DFT results

According to HISS, near-interface Si dangling bond (back bonds: 2 Si, 1 O) in HfSiO4 on Si(001) (0.6 Å into the Si from interface 2, the lower (001) face of Si against HfSiO4, total charge +1, reaction: Si-H + H on an anion → bare Si + H2) (remark: one path at one site in one model; the reactants have a lower arrangement; the same calculation in HSE06 missed its lab check) has an energy of the initial state relative to the neutral dangling bond alone, H2 in the gas and a hole at the valence edge of Si of -1.16 eV.